Calculated properties

Formula & Space group & System & Method & Remark & Result \\
\hline
In$_{8}$Al$_{8}$SbAs$_{15}$ & #17 & - & r2SCAN+rVV10 & - & formation energy per atom -0.46 eV/atom \\
BaTiN2(001) slab & P4/nmm, #129 & - & r²SCAN & on (001), with the saddle 0.32 eV below the gas & dissociative adsorption barrier of gas-phase NH$_{3}$ (r2SCAN) 0.00 eV \\
SrPbYTaO$_{6}$ & #146 & - & HSE06 & - & theoretical direct band gap 4.87 eV; theoretical band gap in the presence of spin-orbit coupling 4.46 eV \\
SmPtSb & #216 & - & r²SCAN & - & formation energy per atom -1.34 eV/atom \\
NbGeAs & P4/nmm & - & r2SCAN+rVV10 & - & mass density 7.88 g/cm3; energy above the convex hull of competing phases 3 meV atom⁻¹; cohesive energy E$_{c}$ 5.17 eV/atom; N(E$_{F}$) 0.30 per eV per atom \\
Hg4TeSeS2 & I-42m, No. 121 & - & r2SCAN+rVV10 & - & average volume per atom 28.6 Å3/atom \\
AgHf$_{3}$S$_{6}$ & #162 & - & r2SCAN+rVV10 & - & mass density 6.49 g/cm3; energy above the convex hull of competing phases 67 meV atom⁻¹; cohesive energy E$_{c}$ 5.73 eV/atom; N(E$_{F}$) 0.30 per eV per atom \\
Sr$_{4}$CeO$_{6}$ (21$\bar{3}$1) & #167 & - & r²SCAN & - & surface energy 0.84 J/m2 \\
CaGa$_{2}$Se$_{2}$S$_{2}$ & #66 & - & r2SCANh & - & theoretical direct band gap 3.42 eV; mass density 3.99 g/cm3; energy above the convex hull of competing phases 27 meV atom⁻¹ \\
K17CuC18O18N18 & C2 & (111) surface & r²SCAN & - & surface energy 0.28 J/m2 \\
LuZr$_{2}$TaPbC$_{3}$ & #166 & - & r²SCAN & - & bulk modulus B 159 GPa \\
MgTi$_{4}$Ni$_{5}$Pd$_{10}$ & #83 & - & r²SCAN & - & theoretical band-gap energy 0.00 eV \\
Ca$_{3}$La$_{2}$Te$_{2}$O$_{12}$ & #14 & - & r²SCAN & - & formation energy per atom -2.65 eV/atom \\
ScGeSe3 & R-3 & - & HSE06+D3 & - & magnetic moment 0.00 μ_B/atom \\
BiIn$_{3}$Te$_{2}$ & #139 & - & r2SCAN+rVV10 & - & mass density 7.51 g/cm3; energy above the convex hull of competing phases 30 meV atom⁻¹; cohesive energy E$_{c}$ 2.86 eV/atom; N(E$_{F}$) 0.33 per eV per atom \\
NaSr$_{2}$LaBe$_{8}$N$_{8}$ & #89 & - & r²SCAN & - & formation energy per atom -1.18 eV/atom \\
Y$_{2}$Po$_{3}$ & #166 & - & r²SCAN & - & bulk modulus B 19 GPa \\
Na$_{3}$(OH)Te (11$\bar{2}$0) & #160 & - & r2SCAN+rVV10 & - & VBM depth below vacuum 3.42 eV \\
RbTm$_{5}$TeS$_{7}$ & #8 & - & DD-r2SCANH & 4f levels left out & difference between the lowest direct and fundamental band gaps (E$_{dir}$ − E$_{g}$) in DD-r2SCANH 0.04 eV \\
CoAl$_{2}$ (331) & #225 & NSP calculation & r²SCAN & - & surface energy 1.70 J/m2 \\
K2Si2O5 & I4/m & - & a learned potential, on slabs that it relaxed and DFT didn't & - & ⟨γ⟩_Wulff (MLIP-relaxed slabs, not DFT-relaxed) 0.46 J/m2; surface area share of the dominant form in the equilibrium morphology (slabs relaxed by ML potential, not DFT) 73 %; equilibrium morphology flatness from MLFF-optimised slabs without DFT re-optimisation 1; elongation of the equilibrium crystal shape from slabs relaxed with a machine-learned potential rather than DFT 2.37; Wulff particle sphericity Ψ (surface slabs relaxed by a machine-learning force field, not DFT) 0.80 \\
MgHg$_{2}$CdSe$_{4}$ (001) & #121 & - & r2SCAN+rVV10 & - & surface energy 0.28 J/m2 \\
Sc$_{7}$C$_{2}$O$_{6}$ & #225 & - & r²SCAN & - & magnetic moment 0.00 μ_B/atom \\
Cu$_{2}$Zn$_{5}$BeAl$_{2}$Se$_{4}$S$_{6}$ & #21 & wavelength: 561 & HSE06 with independent particles, at 561 nm & - & refractive index n at 561 nm from the HSE06 band structure (below the direct band gap) 2.43; HSE06 birefringence at 561 nm (if below the direct band gap) 0.016 \\